With scalar-relativistic Hartree-Fock, we obtain for an isolated system of one neutral magnesium atom and one neutral strontium atom (lowest electronic state found, relative to the separate atoms) (remark: not checked against measurements) a two-body interaction energy at 0.5 Å separation of 965.7 eV, a two-body interaction energy at 0.6 Å separation of 553.4 eV, a two-body interaction energy at 0.7 Å separation of 328.5 eV, a two-body interaction energy at 0.8 Å separation of 209.2 eV, a two-body interaction energy at 0.9 Å separation of 142.1 eV and a two-body interaction energy at 1 Å separation of 100.6 eV.
Calculations on an isolated system of one neutral strontium atom and one neutral rhodium atom (lowest electronic state found, relative to the separate atoms) with scalar-relativistic r²SCAN (remark: not checked against measurements) yield a two-body interaction energy at 1.3 Å separation of 41.85 eV, a two-body interaction energy at 1.4 Å separation of 24.60 eV, a two-body interaction energy at 1.5 Å separation of 13.69 eV, a two-body interaction energy at 1.6 Å separation of 6.858 eV, a two-body interaction energy at 1.8 Å separation of 0.220 eV and a two-body interaction energy at 2 Å separation of -1.835 eV.
With scalar-relativistic r²SCAN, we obtain for an isolated system of one neutral carbon atom and one neutral nitrogen atom (lowest electronic state found, relative to the separate atoms) (remark: not checked against measurements) a two-body interaction energy at 0.05 Å separation of 8780.5 eV, a two-body interaction energy at 0.07 Å separation of 5634.4 eV, a two-body interaction energy at 0.1 Å separation of 3400.0 eV, a two-body interaction energy at 0.125 Å separation of 2409.9 eV, a two-body interaction energy at 0.15 Å separation of 1777.4 eV and a two-body interaction energy at 0.2 Å separation of 1043.6 eV.
Calculations on an isolated system of one neutral xenon atom and one neutral barium atom (lowest electronic state found, relative to the separate atoms) with scalar-relativistic ωB97M-V (remark: not checked against measurements) yield a two-body interaction energy at 3.75 Å separation of 0.126 eV, a two-body interaction energy at 4 Å separation of 0.065 eV and a two-body interaction energy at 4.4 Å separation of 0.008 eV.
Calculations on an isolated system of one neutral silicon atom and one neutral chlorine atom (lowest electronic state found, relative to the separate atoms) with scalar-relativistic CCSD(T) (remark: not checked against measurements) yield a two-body interaction energy at 1.5 Å separation of 2.726 eV, a two-body interaction energy at 1.6 Å separation of -0.392 eV and a two-body interaction energy at 1.8 Å separation of -3.396 eV.
With scalar-relativistic CCSD(T), we obtain for an isolated pair of neutral Na and Zn atoms (lowest electronic state found, relative to the separate atoms) (remark: not checked against measurements) a two-body interaction energy at 1.6 Å separation of 5.945 eV, a two-body interaction energy at 1.8 Å separation of 3.327 eV, a two-body interaction energy at 2 Å separation of 1.848 eV, a two-body interaction energy at 2.2 Å separation of 0.989 eV, a two-body interaction energy at 2.4 Å separation of 0.496 eV and a two-body interaction energy at 2.6 Å separation of 0.222 eV.
With scalar-relativistic MP2, we obtain for an isolated pair of neutral Fe and Pd atoms (lowest electronic state found, relative to the separate atoms) (remark: not checked against measurements) a two-body interaction energy at 0.7 Å separation of 553.6 eV, a two-body interaction energy at 0.8 Å separation of 316.4 eV, a two-body interaction energy at 0.9 Å separation of 188.1 eV, a two-body interaction energy at 1 Å separation of 114.2 eV, a two-body interaction energy at 1.1 Å separation of 69.48 eV and a two-body interaction energy at 1.3 Å separation of 25.61 eV.
Calculations on an isolated system of one neutral sodium atom and one neutral bromine atom (lowest electronic state found, relative to the separate atoms) with scalar-relativistic CCSD(T) (remark: not checked against measurements) yield a two-body interaction energy at 0.2 Å separation of 7404.7 eV, a two-body interaction energy at 0.25 Å separation of 4671.6 eV, a two-body interaction energy at 0.3 Å separation of 3063.1 eV, a two-body interaction energy at 0.35 Å separation of 2080.2 eV, a two-body interaction energy at 0.4 Å separation of 1461.7 eV and a two-body interaction energy at 0.45 Å separation of 1061.9 eV.
With scalar-relativistic ωB97M-V, we obtain for an isolated system of one neutral lithium atom and one neutral scandium atom (lowest electronic state found, relative to the separate atoms) (remark: not checked against measurements) a two-body interaction energy at 1.3 Å separation of 6.286 eV, a two-body interaction energy at 1.4 Å separation of 4.417 eV, a two-body interaction energy at 1.5 Å separation of 3.202 eV, a two-body interaction energy at 1.6 Å separation of 2.370 eV, a two-body interaction energy at 1.8 Å separation of 1.293 eV and a two-body interaction energy at 2 Å separation of 0.621 eV.
With scalar-relativistic r²SCAN, we obtain for an isolated system of one neutral sulfur atom and one neutral indium atom (lowest electronic state found, relative to the separate atoms) (remark: not checked against measurements; the basis may hold a barely bound electron too tightly) a two-body interaction energy at 0.45 Å separation of 1938.1 eV.
Calculations on an isolated system of one neutral copper atom and one neutral mercury atom (lowest electronic state found, relative to the separate atoms) with scalar-relativistic ωB97M-V (remark: not checked against measurements) yield a two-body interaction energy at 0.35 Å separation of 8122.1 eV, a two-body interaction energy at 0.4 Å separation of 5543.5 eV, a two-body interaction energy at 0.45 Å separation of 3914.4 eV, a two-body interaction energy at 0.5 Å separation of 2818.7 eV, a two-body interaction energy at 0.6 Å separation of 1486.6 eV and a two-body interaction energy at 0.7 Å separation of 821.6 eV.
With scalar-relativistic Hartree-Fock, we obtain for an isolated system of one neutral zinc atom and one neutral silver atom (lowest electronic state found, relative to the separate atoms) (remark: not checked against measurements) a two-body interaction energy at 1.3 Å separation of 42.29 eV, a two-body interaction energy at 1.4 Å separation of 27.13 eV, a two-body interaction energy at 1.5 Å separation of 17.52 eV, a two-body interaction energy at 1.6 Å separation of 11.36 eV, a two-body interaction energy at 1.8 Å separation of 4.795 eV and a two-body interaction energy at 2 Å separation of 1.985 eV.
Calculations on an isolated system of one neutral sulfur atom and one neutral xenon atom (lowest electronic state found, relative to the separate atoms) with scalar-relativistic PBE0 (remark: not checked against measurements) yield a two-body interaction energy at 3.25 Å separation of 0.024 eV.
Calculations on an isolated system of one neutral oxygen atom and one neutral potassium atom (lowest electronic state found, relative to the separate atoms) with scalar-relativistic Hartree-Fock (remark: not checked against measurements) yield a two-body interaction energy at 0.8 Å separation of 77.25 eV, a two-body interaction energy at 0.9 Å separation of 45.75 eV, a two-body interaction energy at 1 Å separation of 28.34 eV, a two-body interaction energy at 1.1 Å separation of 18.42 eV, a two-body interaction energy at 1.2 Å separation of 12.64 eV and a two-body interaction energy at 1.3 Å separation of 9.003 eV.
Calculations on an isolated pair of neutral Mn and Zn atoms (lowest electronic state found, relative to the separate atoms) with scalar-relativistic r²SCAN (remark: not checked against measurements) yield a two-body interaction energy at 0.25 Å separation of 8031.2 eV, a two-body interaction energy at 0.3 Å separation of 5200.3 eV, a two-body interaction energy at 0.35 Å separation of 3558.7 eV, a two-body interaction energy at 0.4 Å separation of 2495.7 eV, a two-body interaction energy at 0.45 Å separation of 1715.5 eV and a two-body interaction energy at 0.5 Å separation of 1203.4 eV.
With scalar-relativistic CCSD(T), we obtain for an isolated system of one neutral sulfur atom and one neutral krypton atom (lowest electronic state found, relative to the separate atoms) (remark: not checked against measurements) a two-body interaction energy at 0.9 Å separation of 175.5 eV, a two-body interaction energy at 1 Å separation of 118.1 eV, a two-body interaction energy at 1.1 Å separation of 78.50 eV, a two-body interaction energy at 1.2 Å separation of 51.54 eV, a two-body interaction energy at 1.3 Å separation of 33.61 eV and a two-body interaction energy at 1.4 Å separation of 21.83 eV.
Calculations on an isolated system of one neutral rubidium atom and one neutral niobium atom (lowest electronic state found, relative to the separate atoms) with scalar-relativistic MP2 (remark: not checked against measurements) yield a two-body interaction energy at 1.5 Å separation of 26.61 eV, a two-body interaction energy at 1.6 Å separation of 17.74 eV, a two-body interaction energy at 1.8 Å separation of 7.836 eV and a two-body interaction energy at 2 Å separation of 3.427 eV.
With scalar-relativistic CCSD(T), we obtain for an isolated pair of neutral Y and Hf atoms (lowest electronic state found, relative to the separate atoms) (remark: not checked against measurements) a two-body interaction energy at 0.9 Å separation of 354.1 eV and a two-body interaction energy at 1 Å separation of 221.6 eV.
With scalar-relativistic Hartree-Fock, we obtain for an isolated system of one neutral oxygen atom and one neutral phosphorus atom (lowest electronic state found, relative to the separate atoms) (remark: not checked against measurements) a two-body interaction energy at 0.1 Å separation of 9051.9 eV, a two-body interaction energy at 0.125 Å separation of 6361.9 eV, a two-body interaction energy at 0.15 Å separation of 4710.9 eV, a two-body interaction energy at 0.2 Å separation of 2842.1 eV, a two-body interaction energy at 0.25 Å separation of 1823.7 eV and a two-body interaction energy at 0.3 Å separation of 1211.5 eV.
With scalar-relativistic Hartree-Fock, we obtain for an isolated system of one neutral vanadium atom and one neutral yttrium atom (lowest electronic state found, relative to the separate atoms) (remark: not checked against measurements) a two-body interaction energy at 0.25 Å separation of 9379.2 eV, a two-body interaction energy at 0.3 Å separation of 6210.6 eV, a two-body interaction energy at 0.35 Å separation of 4219.3 eV, a two-body interaction energy at 0.4 Å separation of 2899.6 eV, a two-body interaction energy at 0.45 Å separation of 2071.5 eV and a two-body interaction energy at 0.5 Å separation of 1529.0 eV.
Calculations on an isolated pair of neutral Al and K atoms (lowest electronic state found, relative to the separate atoms) with scalar-relativistic Hartree-Fock (remark: not checked against measurements) yield a two-body interaction energy at 1.5 Å separation of 13.97 eV, a two-body interaction energy at 1.6 Å separation of 10.31 eV, a two-body interaction energy at 1.8 Å separation of 5.924 eV, a two-body interaction energy at 2 Å separation of 3.513 eV, a two-body interaction energy at 2.2 Å separation of 2.056 eV and a two-body interaction energy at 2.4 Å separation of 1.157 eV.
Calculations on an isolated system of one neutral aluminum atom and one neutral tin atom (lowest electronic state found, relative to the separate atoms) with scalar-relativistic Hartree-Fock (remark: not checked against measurements) yield a two-body interaction energy at 1.2 Å separation of 48.73 eV, a two-body interaction energy at 1.3 Å separation of 33.62 eV, a two-body interaction energy at 1.4 Å separation of 23.55 eV, a two-body interaction energy at 1.5 Å separation of 16.58 eV, a two-body interaction energy at 1.6 Å separation of 11.60 eV and a two-body interaction energy at 1.8 Å separation of 5.379 eV.
With scalar-relativistic r²SCAN, we obtain for an isolated system of one neutral tin atom and one neutral gold atom (lowest electronic state found, relative to the separate atoms) (remark: not checked against measurements) a two-body interaction energy at 1.5 Å separation of 35.16 eV, a two-body interaction energy at 1.6 Å separation of 21.39 eV, a two-body interaction energy at 1.8 Å separation of 6.544 eV, a two-body interaction energy at 2 Å separation of 0.318 eV, a two-body interaction energy at 2.2 Å separation of -2.121 eV and a two-body interaction energy at 2.4 Å separation of -2.889 eV.
Calculations on an isolated pair of neutral N and Ge atoms (lowest electronic state found, relative to the separate atoms) with scalar-relativistic CCSD(T) (remark: not checked against measurements) yield a two-body interaction energy at 0.125 Å separation of 10634.1 eV, a two-body interaction energy at 0.15 Å separation of 7654.6 eV, a two-body interaction energy at 0.2 Å separation of 4347.9 eV, a two-body interaction energy at 0.25 Å separation of 2732.1 eV, a two-body interaction energy at 0.3 Å separation of 1853.5 eV and a two-body interaction energy at 0.35 Å separation of 1285.1 eV.
With scalar-relativistic r²SCAN, we obtain for an isolated system of one neutral phosphorus atom and one neutral hafnium atom (lowest electronic state found, relative to the separate atoms) (remark: not checked against measurements; lacks spin-orbit coupling, which matters here) a two-body interaction energy at 0.9 Å separation of 190.2 eV, a two-body interaction energy at 1 Å separation of 119.5 eV, a two-body interaction energy at 1.1 Å separation of 75.40 eV, a two-body interaction energy at 1.2 Å separation of 48.10 eV, a two-body interaction energy at 1.3 Å separation of 30.85 eV and a two-body interaction energy at 1.4 Å separation of 19.14 eV.
Calculations on an isolated pair of neutral As and Sr atoms (lowest electronic state found, relative to the separate atoms) with scalar-relativistic CCSD(T) (remark: not checked against measurements) yield a two-body interaction energy at 0.9 Å separation of 241.8 eV, a two-body interaction energy at 1 Å separation of 160.6 eV, a two-body interaction energy at 1.1 Å separation of 108.1 eV, a two-body interaction energy at 1.2 Å separation of 72.78 eV, a two-body interaction energy at 1.3 Å separation of 49.10 eV and a two-body interaction energy at 1.4 Å separation of 33.29 eV.
With scalar-relativistic Hartree-Fock, we obtain for an isolated pair of neutral Li and Pb atoms (lowest electronic state found, relative to the separate atoms) (remark: not checked against measurements; lacks spin-orbit coupling, which matters here) a two-body interaction energy at 0.7 Å separation of 160.5 eV, a two-body interaction energy at 0.8 Å separation of 102.6 eV, a two-body interaction energy at 0.9 Å separation of 66.30 eV, a two-body interaction energy at 1 Å separation of 43.72 eV, a two-body interaction energy at 1.1 Å separation of 29.57 eV and a two-body interaction energy at 1.2 Å separation of 20.45 eV.
Calculations on an isolated pair of neutral Kr and Os atoms (lowest electronic state found, relative to the separate atoms) with scalar-relativistic PBE0 (remark: not checked against measurements; lacks spin-orbit coupling, which matters here) yield a two-body interaction energy at 3 Å separation of 0.159 eV and a two-body interaction energy at 3.25 Å separation of 0.084 eV.
Calculations on an isolated pair of neutral Ge and Ru atoms (lowest electronic state found, relative to the separate atoms) with scalar-relativistic PBE0 (remark: not checked against measurements) yield a two-body interaction energy at 0.3 Å separation of 8831.1 eV, a two-body interaction energy at 0.35 Å separation of 5909.8 eV, a two-body interaction energy at 0.4 Å separation of 4101.9 eV, a two-body interaction energy at 0.45 Å separation of 2963.6 eV, a two-body interaction energy at 0.5 Å separation of 2145.7 eV and a two-body interaction energy at 0.6 Å separation of 1124.0 eV.
Calculations on an isolated system of one neutral calcium atom and one neutral nickel atom (lowest electronic state found, relative to the separate atoms) with scalar-relativistic MP2 (remark: not checked against measurements; far from CCSD(T), as second order isn't enough) yield a two-body interaction energy at 2 Å separation of -3.160 eV.
With scalar-relativistic LDA, we obtain for an isolated system of one neutral oxygen atom and one neutral titanium atom (lowest electronic state found, relative to the separate atoms) (remark: not checked against measurements) a two-body interaction energy at 0.4 Å separation of 780.3 eV, a two-body interaction energy at 0.45 Å separation of 576.3 eV, a two-body interaction energy at 0.5 Å separation of 422.8 eV, a two-body interaction energy at 0.6 Å separation of 223.6 eV, a two-body interaction energy at 0.7 Å separation of 117.8 eV and a two-body interaction energy at 0.8 Å separation of 61.96 eV.
Calculations on an isolated pair of neutral Rb and Au atoms (lowest electronic state found, relative to the separate atoms) with scalar-relativistic PBE0 (remark: not checked against measurements) yield a two-body interaction energy at 1.4 Å separation of 42.09 eV, a two-body interaction energy at 1.5 Å separation of 27.37 eV, a two-body interaction energy at 1.6 Å separation of 17.68 eV, a two-body interaction energy at 1.8 Å separation of 6.968 eV, a two-body interaction energy at 2 Å separation of 2.063 eV and a two-body interaction energy at 2.2 Å separation of -0.323 eV.